Calculated properties

[GLLB-SC] HfZr2Se6 (P-31c), +2% biaxial strain in the (0001) plane, other dimensions held: effective mass of electrons = 0.64 m0
[MS-B86bl] hexagonal CaMgPH (P6_3mc, no. 186): effective mass of electrons = 0.54 m0
[r2SCAN] orthorhombic BaMo2O4 (Imma, no. 74) (remark: doubtful): effective mass of electrons = 1.12 m0
[LDA] monoclinic C2H6N4Se2 (P2_1/c, no. 14), +1.5% biaxial strain in (001), no Poisson relaxation: effective mass of electrons = 3.42 m0